crystal	symmetry	system	theory	remark	result
tetragonal FePt5	P4/mmm, #123	-	r2SCAN	-	D(E) averaged from about 0.2 eV below to about 0.2 eV above E_F 1.083 states/eV per atom; near-E_F spin polarization -26.40 %; maximum spin magnetic moment on a single atom 3.362 Bohr magnetons
cubic K2TaSnO6	Fm-3m, #225	substitutional In impurity at the Sn site (In_Sn), 1 out of 4	OFR2	doubtful: it includes the strain energy of another functional's geometry	substitutional energy 2.25 eV